Compound; System; Method; Remark; Result
wet-chemical oxidation of the Si-H bond of Si(OH)3-H by H2O2 with added HCl in aqueous solution; nonconcerted oxidation, 3 additional explicit H₂O, 1 M preformed etchant complex; PBE0-D3(BJ)/SMD//B3LYP-D4; this method missed its lab check; "Gibbs free energy of association of the separated reactants into the reactant complex at 25 °C 11.7 kJ mol⁻¹; G(TS1) − ΣG(isolated reactants) at 25 °C (Si–O bond formation and 2 H transfers) 65.3 kJ mol⁻¹; Gibbs free energy change for forming the intermediate adduct from the separated reactants at 25 °C 48.5 kJ mol⁻¹; ΔG of TS2 relative to the separated reactants (H–O formation, Si–H and O–O cleavage, 2 H transfers, 25 °C) 95.8 kJ mol⁻¹; product-complex free energy at 25 °C, referenced to the free reactants -444.0 kJ mol⁻¹"
aqueous cleavage of the Ge-O bond of Ge(GeH3)3-OH (a cluster model of germanium) by water; microsolvated by 3 additional waters, in pure water, associative channel; PBE0-D3(BJ)/SMD//B3LYP-D4; this method missed its lab check; "Gibbs free energy of association of the separated reactants into the reactant complex at 25 °C 7.6 kJ mol⁻¹; Gibbs free energy change for forming the intermediate adduct from the separated reactants at 25 °C 107.8 kJ mol⁻¹; product-complex free energy at 25 °C, referenced to the free reactants 9.1 kJ mol⁻¹"
Si–Si bond cleavage in the silicon cluster model SiH2(SiH3)-SiH3 by HF and acetic acid in aqueous solution; 3 extra explicit H2O, [preassociated etchant] = 1 M, associative mechanism; PBE0-D3(BJ)/SMD//B3LYP-D4; this method missed its lab check; Gibbs free energy of association of the separated reactants into the reactant complex at 25 °C 27.9 kJ mol⁻¹
HF2⁻-mediated Si–N bond breaking in the Si(NH2)2(OH)-NHSiH3 cluster model of silicon nitride in water; with 2 extra explicit water molecules and 1 M etchant, via an associative route; DLPNO-CCSD(T)/CBS//B3LYP-D4 plus ωB97M-V/SMD solvation; this method missed its lab check; "Gibbs free energy of association of the separated reactants into the reactant complex at 25 °C 23.0 kJ mol⁻¹; Gibbs energy of activation Δ‡G for TS1 measured from the isolated reactants (formation of the Si-F bond, 25 °C) 49.8 kJ mol⁻¹; ΔG for forming the first intermediate, an adduct, from the separate reactants at 25 °C -29.9 kJ mol⁻¹; free energy of the second transition state (formation of the Si–F bond) relative to the isolated reactants at 25 °C 39.6 kJ mol⁻¹; Gibbs free energy of the second intermediate (adduct) relative to the separated reactants at 25 °C 13.2 kJ mol⁻¹; Gibbs free energy of TS3 (H transfer) relative to the separated reactants at 25 °C 35.3 kJ mol⁻¹"
the aqueous cleavage of the Ge-N bond of GeF3-NH2 (a cluster model of the oxidised surface of a nitride of Ge) by OH⁻; 3 further explicit waters, etchant at 1 mol/L, associative path; ωB97M-V/C-PCM//B3LYP-D4; this method missed its lab check; "Gibbs free energy of association of the separated reactants into the reactant complex at 25 °C 23.7 kJ mol⁻¹; Gibbs free energy of the first transition state (Ge-O bond formation and H transfer) relative to the separated reactants at 25 °C 33.5 kJ mol⁻¹; ΔG for forming the first intermediate, an adduct, from the separate reactants at 25 °C -106.3 kJ mol⁻¹; Gibbs free energy of the second intermediate (adduct) relative to the separated reactants at 25 °C -83.1 kJ mol⁻¹; Gibbs free energy of TS3 (2 H transfers) relative to the separated reactants at 25 °C -73.5 kJ mol⁻¹; relative Gibbs energy of intermediate 3 (adduct, 25 °C, separated reactants = 0) -145.4 kJ mol⁻¹"
H2F3⁻-mediated Si–O bond scission in the SiO2 model cluster Si(OSiH3)(OH)2-OH in water; with 3 extra explicit water molecules and 1 M etchant, via an associative route; r2SCAN-D4/SMD//B3LYP-D4; this method missed its lab check; "Gibbs free energy of association of the separated reactants into the reactant complex at 25 °C -4.2 kJ mol⁻¹; Gibbs free energy of the first transition state (Si-F bond formation and H transfer) relative to the separated reactants at 25 °C 44.8 kJ mol⁻¹; ΔG for forming the first intermediate, an adduct, from the separate reactants at 25 °C 16.4 kJ mol⁻¹; Gibbs free energy of the second intermediate (adduct) relative to the separated reactants at 25 °C 13.2 kJ mol⁻¹; Gibbs free energy of TS2 (Si–O bond cleavage) relative to the separated reactants at 25 °C 16.6 kJ mol⁻¹; product-complex free energy at 25 °C, referenced to the free reactants -9.8 kJ mol⁻¹"
the aqueous cleavage of the W-O bond of WO2(OH)-OWO2OH (a cluster model of WO3) by OH⁻; 6 further explicit waters, etchant at 1 mol/L, hydrolysis; LC-ωPBE-D3(BJ)/SMD//B3LYP-D4; "this method missed its lab check; includes the metal's uptake of water; the metal may hold too few waters; forms with a further bridge, which can be much lower, were left out"; "Gibbs free energy of association of the separated reactants into the reactant complex at 25 °C -129.4 kJ mol⁻¹; product-complex free energy at 25 °C, referenced to the free reactants -104.0 kJ mol⁻¹"
oxidation of the In–As bond in the InAs cluster model In(OH)2(H2O)-AsH2 by H2O2 in aqueous solution; 2 extra explicit H2O, [etchant] = 1 M, multistep oxidation pathway; ωB97M-V/SMD//B3LYP-D4; "this method missed its lab check; includes the metal's uptake of water; the metal may hold too few waters"; "Gibbs free energy of association of the separated reactants into the reactant complex at 25 °C -9.6 kJ mol⁻¹; Gibbs free energy of the first transition state (In-O bond formation and H transfer) relative to the separated reactants at 25 °C 30.7 kJ mol⁻¹; Gibbs free energy of the intermediate (bond intact, new non-water ligand on the metal) relative to the separated reactants at 25 °C -6.2 kJ mol⁻¹; product-complex free energy at 25 °C, referenced to the free reactants -273.5 kJ mol⁻¹"
Si-C bond rupture in the SiF3-CH2F model cluster by HF(aq), representing a pristine or plasma-processed low-k film; with 3 extra explicit water molecules and 1 M etchant, via an associative route; LC-ωPBE-D3(BJ)/SMD//B3LYP-D4; this method missed its lab check; "Gibbs free energy of association of the separated reactants into the reactant complex at 25 °C 30.7 kJ mol⁻¹; Gibbs energy of the first transition state relative to the separated reactants (Si-F forms, Si-O forms and H transfer, 25 °C) 64.5 kJ/mol; Gibbs free energy change for forming the intermediate adduct from the separated reactants at 25 °C 24.3 kJ mol⁻¹; Gibbs free energy change ΔG on going from the separated reactants to the second TS (Si–C scission and hydrogen transfer) at 25 °C 126.1 kJ mol⁻¹; product-complex free energy at 25 °C, referenced to the free reactants -102.5 kJ mol⁻¹"
Si-O bond breaking by HF(aq) in SiO2 modeled as a SiF3-OSiH3 cluster; no extra explicit H2O, [etchant] = 1 M, associative mechanism; DLPNO-CCSD(T)/CBS//B3LYP-D4 plus ωB97M-V/SMD solvation; this method missed its lab check; "Gibbs free energy of association of the separated reactants into the reactant complex at 25 °C 15.4 kJ mol⁻¹; Gibbs free energy of the first transition state (Si-F bond formation and H transfer) relative to the separated reactants at 25 °C 114.6 kJ mol⁻¹; Gibbs free energy change for forming the intermediate adduct from the separated reactants at 25 °C 22.9 kJ mol⁻¹; product-complex free energy at 25 °C, referenced to the free reactants 19.5 kJ mol⁻¹"
Si-O bond breaking by acid hydrolysis (H3O⁺, aqueous) in the SiF3-OSiH3 cluster model of SiO2; with 4 extra explicit water molecules and 1 M etchant, via an associative route; DLPNO-CCSD(T)/CBS//B3LYP-D4 plus ωB97M-V/SMD solvation; "this method missed its lab check; probably too high, as the hydronium must stay beside the bond"; "Gibbs free energy of association of the separated reactants into the reactant complex at 25 °C 31.8 kJ mol⁻¹; Gibbs energy of activation Δ‡G for TS1 measured from the isolated reactants (formation of the Si-O bond, 25 °C) 50.1 kJ mol⁻¹; ΔG for forming the first intermediate, an adduct, from the separate reactants at 25 °C 44.7 kJ mol⁻¹; Gibbs energy ΔG at 25 °C of transition state 2 (2 hydrogen transfers) referenced to infinitely separated reactants 66.9 kJ mol⁻¹; Gibbs free energy of the second intermediate (adduct) relative to the separated reactants at 25 °C 53.6 kJ mol⁻¹; ΔG(TS3, Si–O cleavage) vs. separated reactants at 25 °C 56.0 kJ mol⁻¹"
aqueous Si-N acid hydrolysis of SiF3-NHSiH3 (SiN cluster model) with H3O⁺; with 6 extra explicit water molecules and 1 M etchant, via an associative route; ωB97M-V/SMD//B3LYP-D4; this method missed its lab check; "Gibbs free energy of association of the separated reactants into the reactant complex at 25 °C 32.0 kJ mol⁻¹; Gibbs energy of activation Δ‡G for TS1 measured from the isolated reactants (formation of the Si-O bond, 25 °C) 35.5 kJ mol⁻¹; ΔG for forming the first intermediate, an adduct, from the separate reactants at 25 °C 21.5 kJ mol⁻¹; ΔG of TS2 vs. separated reactants (H transfer, 25 °C) 25.5 kJ mol⁻¹; Gibbs free energy of the second intermediate (adduct) relative to the separated reactants at 25 °C 19.9 kJ mol⁻¹; Gibbs free energy of TS3 (H transfer) relative to the separated reactants at 25 °C 21.9 kJ mol⁻¹"
the aqueous cleavage of the Ti-O bond of Ti(OH)2F-OTi(OH)3 (a cluster model of TiO2) by HF; 3 further explicit waters, etchant at 1 mol/L, a path on which the metal first binds the new group; LC-ωPBE-D3(BJ)/SMD//B3LYP-D4; "this method missed its lab check; includes the metal's uptake of water; the metal may hold too few waters; forms with a further bridge, which can be much lower, were left out"; "Gibbs free energy of association of the separated reactants into the reactant complex at 25 °C -14.6 kJ mol⁻¹; Gibbs energy of activation Δ‡G for TS1 measured from the isolated reactants (formation of the Ti-F bond, 25 °C) 7.5 kJ mol⁻¹; Gibbs free energy of the intermediate (bond intact, new non-water ligand on the metal) relative to the separated reactants at 25 °C -41.0 kJ mol⁻¹; Gibbs free energy of TS2 (Ti–O bond cleavage) relative to the separated reactants at 25 °C -0.5 kJ mol⁻¹; product-complex free energy at 25 °C, referenced to the free reactants -17.3 kJ mol⁻¹"
the aqueous cleavage of the Si-Ge bond of SiH2(GeH3)-GeH3 (a cluster model of SiGe) by F⁻ with NH4⁺; 3 further explicit waters, etchant at 1 mol/L, its parts already together, associative path; ωB97M-V/C-PCM//B3LYP-D4; this method missed its lab check; "Gibbs free energy of association of the separated reactants into the reactant complex at 25 °C 43.9 kJ mol⁻¹; Gibbs energy of activation Δ‡G for TS1 measured from the isolated reactants (formation of the Si-F bond, 25 °C) 70.5 kJ mol⁻¹; ΔG for forming the first intermediate, an adduct, from the separate reactants at 25 °C 49.7 kJ mol⁻¹; ΔG(separated reactants → Int2) at 25 °C, with the bond cleaved and a new substituent on the central atom 70.5 kJ mol⁻¹; Gibbs energy at 25 °C of the third reaction intermediate (bond broken, new group bonded to the center) minus that of the separated reactants 71.0 kJ mol⁻¹; Gibbs free energy of the fourth transition state (H transfer) relative to the separated reactants at 25 °C 79.8 kJ mol⁻¹"
Sn-O bond breaking by H3PO4(aq) in SnO2 modeled as a Sn(OH)3-OSn(OH)3 cluster; with 2 extra explicit water molecules and 1 M etchant, route where the new group first attaches to the metal; LC-ωPBE-D3(BJ)/SMD//B3LYP-D4; "this method missed its lab check; includes the metal's uptake of water; the metal may hold too few waters; forms with a further bridge, which can be much lower, were left out"; "Gibbs free energy of association of the separated reactants into the reactant complex at 25 °C -62.2 kJ mol⁻¹; Gibbs free energy of the first transition state (Sn-O bond formation and H transfer) relative to the separated reactants at 25 °C -49.0 kJ mol⁻¹; ΔG for forming the first intermediate, with the bond unbroken and a new non-water ligand on the metal, from the separate reactants at 25 °C -101.8 kJ mol⁻¹; Gibbs free energy of the second intermediate (bond intact, new non-water ligand on the metal) relative to the separated reactants at 25 °C -117.6 kJ mol⁻¹; product-complex free energy at 25 °C, referenced to the free reactants -69.3 kJ mol⁻¹"
aqueous cleavage of the Si-O bond of Si(OH)2-O in the ring Si(OH)2O(SiH2O)3 (a cluster model of SiO2) by HF with HCl; 3 extra explicit H2O, [preassociated etchant] = 1 M, associative mechanism; PBE0-D3(BJ)/SMD//B3LYP-D4; this method missed its lab check; "Gibbs free energy of association of the separated reactants into the reactant complex at 25 °C 16.6 kJ mol⁻¹; G(TS1) − ΣG(isolated reactants) at 25 °C (Si–F bond formation and 3 H transfers) 59.8 kJ mol⁻¹; ΔG for forming the first intermediate, an adduct, from the separate reactants at 25 °C 24.6 kJ mol⁻¹; ΔG of TS2 vs. separated reactants (H transfer, 25 °C) 60.0 kJ mol⁻¹; Gibbs free energy of the second intermediate (adduct) relative to the separated reactants at 25 °C 49.6 kJ mol⁻¹; relative Gibbs energy of intermediate 3 (adduct, 25 °C, separated reactants = 0) 47.4 kJ mol⁻¹"
F⁻-induced cleavage of the Ge–O bond in a Ge(OH)3-OSiH3 cluster representing the oxide of SiGe in water; with 2 extra explicit water molecules and 1 M etchant, via an associative route; LC-ωPBE-D3(BJ)/SMD//B3LYP-D4; this method missed its lab check; "Gibbs free energy of association of the separated reactants into the reactant complex at 25 °C 7.5 kJ mol⁻¹; Gibbs energy of activation Δ‡G for TS1 measured from the isolated reactants (formation of the Ge-F bond, 25 °C) 18.6 kJ mol⁻¹; Gibbs free energy change for forming the intermediate adduct from the separated reactants at 25 °C -2.2 kJ mol⁻¹; Gibbs free energy of TS2 (Ge–O bond cleavage) relative to the separated reactants at 25 °C 53.6 kJ mol⁻¹; product-complex free energy at 25 °C, referenced to the free reactants 10.5 kJ mol⁻¹"
the aqueous cleavage of the Ge-Cl bond of Ge(OH)3-Cl by HCl; 3 further explicit waters, etchant at 1 mol/L, its parts already together, associative path; LC-ωPBE-D3(BJ)/SMD//B3LYP-D4; this method missed its lab check; "Gibbs free energy of association of the separated reactants into the reactant complex at 25 °C 16.1 kJ mol⁻¹; Gibbs free energy change for forming the intermediate adduct from the separated reactants at 25 °C 30.2 kJ mol⁻¹; product-complex free energy at 25 °C, referenced to the free reactants 15.5 kJ mol⁻¹"
HO2⁻-induced Si–N scission in Si(CH2SiH3)(OH)2-NHSiH3 (a cluster mimicking SiCN) in aqueous medium via a pathway that preserves the reagent's O–O bond; with 3 extra explicit water molecules and 1 M etchant, via an associative route; ωB97M-V/C-PCM//B3LYP-D4; this method missed its lab check; "Gibbs free energy of association of the separated reactants into the reactant complex at 25 °C -15.0 kJ mol⁻¹; Gibbs energy of activation Δ‡G for TS1 measured from the isolated reactants (formation of the Si-O bond, 25 °C) 27.5 kJ mol⁻¹; ΔG for forming the first intermediate, an adduct, from the separate reactants at 25 °C 13.8 kJ mol⁻¹; ΔG of TS2 vs. separated reactants (H transfer, 25 °C) 49.3 kJ mol⁻¹; Gibbs free energy of the second intermediate (adduct) relative to the separated reactants at 25 °C 28.2 kJ mol⁻¹; relative Gibbs energy of TS3 (Si-N scission and H transfer, 25 °C, separated reactants = 0) 36.6 kJ mol⁻¹"
neutral Ga–N bond hydrolysis in GaF2(H2O)–NHGa(OH)2(H2O) (GaN cluster model) in water; hydrolyzed in pure water, 3 more waters included explicitly; LC-ωPBE-D3(BJ)/SMD//B3LYP-D4; "this method missed its lab check; includes the metal's uptake of water; the metal may hold too few waters; forms with a further bridge, which can be much lower, were left out"; "Gibbs free energy of association of the separated reactants into the reactant complex at 25 °C -3.8 kJ mol⁻¹; free energy barrier to Ga–N bond breaking measured from the isolated reactants at 25 °C 53.4 kJ mol⁻¹; product-complex free energy at 25 °C, referenced to the free reactants -18.3 kJ mol⁻¹"
HF2⁻-mediated cleavage of the Si-O bond of Si(OH)3-OH in water; with 4 extra explicit water molecules and 1 M etchant, via an associative route; r2SCAN-D4/SMD//B3LYP-D4; this method missed its lab check; "Gibbs free energy of association of the separated reactants into the reactant complex at 25 °C -0.5 kJ mol⁻¹; Gibbs free energy of the first transition state (Si-F bond formation and H transfer) relative to the separated reactants at 25 °C 40.7 kJ mol⁻¹; ΔG for forming the first intermediate, an adduct, from the separate reactants at 25 °C 26.0 kJ mol⁻¹; Gibbs free energy of the second intermediate (adduct) relative to the separated reactants at 25 °C 15.2 kJ mol⁻¹; ΔG(TS3, Si–O cleavage) vs. separated reactants at 25 °C 18.3 kJ mol⁻¹; product-complex free energy at 25 °C, referenced to the free reactants -14.3 kJ mol⁻¹"
aqueous-phase oxidation by the ClO⁻ anion of the Ge–H bond in SiGe modeled as a Ge(SiH3)3–H cluster; etchant conc. 1 M, single-step oxidation, 3 added explicit H₂O; r2SCAN-D4/SMD//B3LYP-D4; this method missed its lab check; "Gibbs free energy of association of the separated reactants into the reactant complex at 25 °C 38.6 kJ mol⁻¹; Gibbs energy of the transition state relative to the separated reactants (Ge-O forms, H-O forms, Ge-H breaks and O-Cl breaks, 25 °C) 60.7 kJ/mol; product-complex free energy at 25 °C, referenced to the free reactants -299.1 kJ mol⁻¹"
aqueous cleavage of the Si-O bond of SiF-O at a corner of the cube Si8O12, whose other corners bear H (a cluster model of SiO2) by HF2⁻; with 3 extra explicit water molecules and 1 M etchant, via an associative route; r2SCAN-D4/SMD//B3LYP-D4; this method missed its lab check; "Gibbs free energy of association of the separated reactants into the reactant complex at 25 °C 26.4 kJ mol⁻¹; Gibbs energy of activation Δ‡G for TS1 measured from the isolated reactants (formation of the Si-F bond, 25 °C) 42.3 kJ mol⁻¹; ΔG for forming the first intermediate, an adduct, from the separate reactants at 25 °C 24.3 kJ mol⁻¹; ΔG‡ of TS2 (Si–F bond making with H transfer, 25 °C) measured from the separated reactants 39.0 kJ mol⁻¹; Gibbs free energy of the second intermediate (adduct) relative to the separated reactants at 25 °C 25.1 kJ mol⁻¹; relative Gibbs energy of intermediate 3 (adduct, 25 °C, separated reactants = 0) 17.2 kJ mol⁻¹"
the aqueous cleavage of the Ge-N bond of GeF3-NH2 (a cluster model of the oxidised surface of a nitride of Ge) by water; 3 further explicit waters, in pure water, associative path; r2SCAN-D4/SMD//B3LYP-D4; this method missed its lab check; "Gibbs free energy of association of the separated reactants into the reactant complex at 25 °C 24.2 kJ mol⁻¹; ΔG for forming the first intermediate, an adduct, from the separate reactants at 25 °C -27.2 kJ mol⁻¹; ΔG of TS2 vs. separated reactants (H transfer, 25 °C) -31.0 kJ mol⁻¹; Gibbs free energy of the second intermediate (adduct) relative to the separated reactants at 25 °C -38.4 kJ mol⁻¹; Gibbs free energy of TS3 (2 H transfers) relative to the separated reactants at 25 °C -36.1 kJ mol⁻¹; relative Gibbs energy of intermediate 3 (adduct, 25 °C, separated reactants = 0) -62.4 kJ mol⁻¹"